We ran r2SCAN on NbVWMo3 in P21/m and found that its states at the Fermi level per eV per atom of its element (Nb 4d) is 0.41, its states at the Fermi level per eV per atom of its element (V 3d) is 0.66, its states at the Fermi level per eV per atom of its element (W 5d) is 0.30 and its states at the Fermi level per eV per atom of its element (Mo 4d) is 0.36. We ran r²SCAN+rVV10 on CrV2Te2Se4 in Pc and found that its states at the Fermi level per eV per atom of its element (Cr 3d) is 0.14, its states at the Fermi level per eV per atom of its element (V 3d) is 0.54, its states at the Fermi level per eV per atom of its element (Te 5s) is 0.003, its states at the Fermi level per eV per atom of its element (Te 5p) is 0.28 and its states at the Fermi level per eV per atom of its element (Se 4p) is 0.045. When Ca(BF4)3 in P63/m is calculated with r2SCAN, the states at the Fermi level per eV per atom of its element (Ca 3d) is 0.010, the states at the Fermi level per eV per atom of its element (B 2p) is 0.003 and the states at the Fermi level per eV per atom of its element (F 2p) is 0.93. When Ag2Pd3Se6 in C2/m is calculated with r2SCAN, the states at the Fermi level per eV per atom of its element (Ag 4d) is 0.059, the states at the Fermi level per eV per atom of its element (Pd 4d) is 0.51 and the states at the Fermi level per eV per atom of its element (Se 4p) is 0.47. When RbMnP2S7 in C2 is calculated with r²SCAN+rVV10, the states at the Fermi level per eV per atom of its element (Mn 3d) is 0.31, the states at the Fermi level per eV per atom of its element (P 3p) is 0.011 and the states at the Fermi level per eV per atom of its element (S 3p) is 0.094. We ran r2SCAN on Sc2TeS in R3m and found that its states at the Fermi level per eV per atom of its element (Sc 3d) is 0.21, its states at the Fermi level per eV per atom of its element (Te 5s) is 0.001, its states at the Fermi level per eV per atom of its element (Te 5p) is 0.012 and its states at the Fermi level per eV per atom of its element (S 3p) is 0.009. When La4SeS3 in Cmmm is calculated with r²SCAN+rVV10, the states at the Fermi level per eV per atom of its element (La 5d) is 0.77, the states at the Fermi level per eV per atom of its element (La 4f) is 0.19, the states at the Fermi level per eV per atom of its element (Se 4p) is 0.065 and the states at the Fermi level per eV per atom of its element (S 3p) is 0.057. When Sr2Pd7ZnP3 in I-4m2 is calculated with r2SCAN, the states at the Fermi level per eV per atom of its element (Sr 4d) is 0.21, the states at the Fermi level per eV per atom of its element (Pd 4d) is 0.35, the states at the Fermi level per eV per atom of its element (Zn 3d) is 0.005 and the states at the Fermi level per eV per atom of its element (P 3p) is 0.52. We ran r2SCAN on Ca2LaCu4Ga2 in C2/m and found that its states at the Fermi level per eV per atom of its element (Ca 3d) is 0.42, its states at the Fermi level per eV per atom of its element (La 5d) is 1.22, its states at the Fermi level per eV per atom of its element (La 4f) is 0.081, its states at the Fermi level per eV per atom of its element (Cu 3d) is 0.10, its states at the Fermi level per eV per atom of its element (Ga 4s) is 0.031 and its states at the Fermi level per eV per atom of its element (Ga 4p) is 0.64. We ran r2SCAN on Pd14AuZn in Amm2 and found that its states at the Fermi level per eV per atom of its element (Pd 4d) is 1.12, its states at the Fermi level per eV per atom of its element (Au 5d) is 0.29 and its states at the Fermi level per eV per atom of its element (Zn 3d) is 0.005. When Ti2CuN in Cmcm is calculated with r2SCAN, the states at the Fermi level per eV per atom of its element (Ti 3d) is 0.69, the states at the Fermi level per eV per atom of its element (Cu 3d) is 0.091 and the states at the Fermi level per eV per atom of its element (N 2p) is 0.051. When V12AuAl3 in Pmmm is calculated with r2SCAN, the states at the Fermi level per eV per atom of its element (V 3d) is 1.25, the states at the Fermi level per eV per atom of its element (Au 5d) is 0.16 and the states at the Fermi level per eV per atom of its element (Al 3p) is 0.28. We ran r2SCAN on CaLa3Ir2 in Ibam and found that its states at the Fermi level per eV per atom of its element (Ca 3d) is 0.32, its states at the Fermi level per eV per atom of its element (La 5d) is 0.79, its states at the Fermi level per eV per atom of its element (La 4f) is 0.049 and its states at the Fermi level per eV per atom of its element (Ir 5d) is 0.11. When RhIrIn2 in P4/mmm is calculated with r2SCAN, the states at the Fermi level per eV per atom of its element (Rh 4d) is 0.71, the states at the Fermi level per eV per atom of its element (Ir 5d) is 0.52, the states at the Fermi level per eV per atom of its element (In 5s) is 0.021 and the states at the Fermi level per eV per atom of its element (In 5p) is 0.16. We ran r2SCAN on Sc4RuIn3 in P4/mmm and found that its states at the Fermi level per eV per atom of its element (Sc 3d) is 0.50, its states at the Fermi level per eV per atom of its element (Ru 4d) is 0.30, its states at the Fermi level per eV per atom of its element (In 5s) is 0.024 and its states at the Fermi level per eV per atom of its element (In 5p) is 0.23. We ran r2SCAN on Y2Zn3Si in Pmm2 and found that its states at the Fermi level per eV per atom of its element (Y 4d) is 1.09, its states at the Fermi level per eV per atom of its element (Zn 3d) is 0.015 and its states at the Fermi level per eV per atom of its element (Si 3p) is 0.13.